r2SCAN+U predicts that Ba2NpPuO6 [C2/m] has a calculated electronic band gap of 1.48 eV.

HSE06 gives C10H8O6Pb [C2/c] a calculated electronic band gap of 5.13 eV.